DFT results

a-InGaZnO₄ cooled at a rate of 3 × 10¹² K/s, hydroxyl's O at interstitial H (charge +1); LAK with a full core hole on r²SCAN geometries (remark: such values missed their lab check; a learned potential made the glass; some sites include a lasting rearrangement of the glass); center of gravity of the O K-edge absorption between 528 and 548 eV, averaged over the 3 sites with 1 In and 1 Zn nearest neighbors (1 eV broadening, calibrated against the experimental ZnO peak) 539.29 eV; center of gravity of the O K-edge absorption between 528 and 548 eV, averaged over the 4 sites with 1 In and 2 Zn nearest neighbors (1 eV broadening, calibrated against the experimental ZnO peak) 539.39 eV; average defect-induced shift in the oxygen K-edge absorption onset over 33 sites, each referenced to the same atom without the defect 1.84 eV; shift of the O K-edge absorption threshold with respect to the same atom in the absence of the defect, minimum across 33 sites 0.97 eV; edge-onset shift ΔE in the O K-edge absorption spectrum versus the same atom in the defect-free host, highest of 33 sites 2.86 eV; site-to-site variation in the shift of the oxygen K-edge onset (1σ, 33 sites) 0.36 eV
amorphous In-Ga-Zn oxide (In:Ga:Zn = 4:2:3), O atom (of those within 4 Å) whose 1s level changes most at an O vacancy (charge 0); LAK with a full core hole on r²SCAN geometries (remark: such values missed their lab check; a learned potential made the glass; some sites may ionize in a larger cell; some sites include a lasting rearrangement of the glass); center of gravity of the O K-edge absorption between 528 and 548 eV, averaged over the 4 sites with 3 In and 1 Zn nearest neighbors (1 eV broadening, calibrated against the experimental ZnO peak) 538.19 eV; O K-edge XAS centroid (528–548 eV, 1 eV broadening, calibrated to the measured ZnO peak, averaged over the 4 O sites bonded to 1 In, 1 Ga and 1 Zn) 538.76 eV; average defect-induced shift in the oxygen K-edge absorption onset over 23 sites, each referenced to the same atom without the defect -0.28 eV; shift of the O K-edge absorption threshold with respect to the same atom in the absence of the defect, minimum across 23 sites -1.00 eV; edge-onset shift ΔE in the O K-edge absorption spectrum versus the same atom in the defect-free host, highest of 23 sites 0.17 eV; site-to-site variation in the shift of the oxygen K-edge onset (1σ, 23 sites) 0.26 eV
amorphous phase of In-Ga-Zn-O with 2:1:1 cation stoichiometry, O atom (of those within 4 Å) whose 1s level changes most at an O vacancy (charge 0); r²SCAN with a full core hole (remark: such values missed their lab check; a learned potential made the glass; some sites may ionize in a larger cell; some sites include a lasting rearrangement of the glass); centre of gravity of the oxygen K-edge absorption spectrum over 528–548 eV, with 1 eV broadening and calibration to the measured peak of ZnO, averaged across the 3 sites with 3 In as bonded neighbours 538.17 eV; center of gravity of the O K-edge absorption between 528 and 548 eV, averaged over the 3 sites with 3 In and 1 Zn nearest neighbors (1 eV broadening, calibrated against the experimental ZnO peak) 538.34 eV; centre of gravity of the oxygen K-edge absorption spectrum over 528–548 eV, with 1 eV broadening and calibration to the measured peak of ZnO, averaged across the 3 sites with 4 In as bonded neighbours 538.35 eV; O K-edge XAS centroid (528–548 eV, 1 eV broadening, calibrated to the measured ZnO peak, averaged over the 3 O sites bonded to 1 In, 1 Ga and 2 Zn) 538.68 eV; average defect-induced shift in the oxygen K-edge absorption onset over 33 sites, each referenced to the same atom without the defect -0.33 eV; shift of the O K-edge absorption threshold with respect to the same atom in the absence of the defect, minimum across 33 sites -1.14 eV